rev-vdW-DF2//r²SCAN+rVV10 run on amorphous SiO2 with 4.1 OH per nm², reaction O-H* + O-Ni(acac)* → (O)2Ni* + Hacac (later ligand exchange; following O-H* + Ni(acac)2 → O-Ni(acac)* + Hacac; the grafted Ni is bonded to one O, one OH and one Si of the surface), 1.45 nm² cell (remark: r2SCAN+rVV10 missed its lab check on barriers; a second program differs on some of this step's energies; a spin crossing wasn't calculated; a structure isn't fully relaxed; one patch of a glass that a learned potential made) finished: ΔE‡ = 0.75 eV, reverse barrier from the adsorbed products = 0.04 eV